{"compound": "Si2CGe", "space_group": "P-4m2", "method": "PW91", "remark": "doubtful: it includes the strain energy of another functional's geometry", "energy of formation [eV/atom]": 0.30}
{"compound": "zinc cadmium gallium oxide ZnCdGa4O8", "space_group": "F-43m", "system": "external pressure of 7.5 GPa", "method": "HSE06@PBE", "theoretical band gap [eV]": 3.87}
{"compound": "HgAs2O6", "space_group": "P-31m", "system": "+0.75% biaxial strain in the (0001) plane", "method": "HSE06@PBE", "theoretical smallest direct gap [eV]": 3.159}
{"compound": "SnSiGe2", "space_group": "R3m", "method": "DFT (PBEsol)", "remark": "doubtful: it includes the strain energy of another functional's geometry", "energy relative to the P3m1 order with 33% unlike pairs [meV/atom]": 0.446}